DFT results

- K2IBr (P4/mmm): LAK electron effective mass m* 0.36 m₀